a (001)-oriented scheelite rubidium perrhenate surface (slab thickness = 9.7 Å) was studied in PBEsol, where its EA equals 3.2 eV. Within HSE06, a (001)-oriented Y2MgF8 surface in C2/m (slab thickness = 8.6 Å) is found to have an EA of 1.0 eV. a (100)-oriented NdSF surface in P4/nmm (slab thickness = 3.9 Å) was studied in r2SCAN, where its EA equals 4.8 eV. A (100) surface slab of Tl3Na2Br5 (thickness ≈ 13 Å, indices referred to the ordered cell, In substituted for the outermost Tl) was studied in LDA, where its EA equals 3.6 eV. The (11-20) surface of CaLa2ZrO6 in R-3 (6.0 Å film) was studied in PBEsol (remark: doubtful: this method may have relaxed the cell to another structure than the given one), where its EA equals 2.1 eV. a (001)-oriented PdAsS surface in P2_13 (slab thickness = 11.8 Å) was studied in PBEsol, where its EA equals 5.0 eV. Within optB88-vdW, the (010) surface of Li5NBr2 in Immm (14.9 Å film) is found to have an EA of 2.1 eV. Within HISS, a (11-20)-oriented ordered KPbAs0.5Sb0.5 surface in P3m1 (slab thickness = 6.6 Å) is found to have an EA of 3.0 eV. A sheet of MoNCl3 in P-1 (2 layers) was studied in rVV10, where its EA equals 6.2 eV. Within r2SCAN+SOC, a (11-20)-oriented LaCsSTe surface in R3m (slab thickness = 11.2 Å) is found to have an EA of 2.1 eV. Within rVV10, a 2D slab of ordered HfS1.2Se0.8 in C2/m (number of layers: 2) is found to have an EA of 5.2 eV. Within HSE06, a (100)-oriented famatinite-type In0.25Ga0.75N surface (slab thickness = 4.6 Å) is found to have an EA of 3.9 eV. a (010)-oriented SnGeSi surface in Imma (d_slab = 6.3 Å, hydrogen termination) was studied in PBEsol, where its EA equals 3.7 eV. The (110) surface of MgHgTe2 in I-42d (13.7 Å film) was studied in PBEsol, where its EA equals 4.1 eV. The (100) surface of In2Ga3As3Sb2 in Imm2 (6.3 Å film) was studied in r2SCAN, where its EA equals 4.5 eV. a (010)-oriented bismuth niobate surface in C2/c (slab thickness = 5.6 Å) was studied in r2SCAN+D3(BJ)-ATM, where its EA equals 4.6 eV. A 2D slab of Te2As2Se was studied in r2SCAN, where its EA equals 4.1 eV. A 2D slab of YHSe2 was studied in TASK, where its EA equals 3.4 eV. a (11-20)-oriented B2PSb surface in R3m (slab thickness = 3.5 Å) was studied in PBEsol, where its EA equals 4.3 eV. Within TASK, the (11-20) surface of KClF6 in R-3 (11.2 Å film) is found to have an EA of 4.8 eV. Within TM, a (110)-oriented SnSeTe surface in C2/m (slab thickness = 3.8 Å) is found to have an EA of 4.5 eV. Within HSEsol, the (110) surface of Al2CO in I-42d (7.8 Å film) is found to have an EA of 3.5 eV. a (100)-oriented CaO3 surface in Aea2 (slab thickness = 11.3 Å) was studied in r2SCAN+D4, where its EA equals 2.0 eV. Within rVV10, a 2D slab of Sn2TiZr2Se10 in C2/m (number of layers: 2) is found to have an EA of 5.7 eV.